Simulation summary

Formula, Symmetry, Method, Remark, Result
LiMnF3, "R-3c, no. 167", DFT-r2SCAN, not the ground state, net magnetic moment 1.00 μB per atom
InGaNAs, "R3m, no. 160", PET-OMat-S (machine-learned potential), -, volume 19.5 Å³ per atom